Crystal, Symmetry, Method, Cell volume per atom [Å3/atom]
KHg3, "Pm-3m, #221", r2SCAN, 29.8
Bi2TeS2, Immm, r²SCAN+D4, 32.2
(H3O)Cl3, "R3m, #160", r²SCAN+rVV10, 21.8
Li5Ca3MnN6, P21/m, r2SCAN, 11.8
Y2BiAs, R-3m, r2SCAN, 27.9
Li4Mo5F19, "C2/m, #12", r²SCAN+U, 12.2
Th2Cd, "I4/mcm, #140", r²SCAN+rVV10, 29.3
CuNbS2, "P-3m1, #164", r2SCAN, 17.0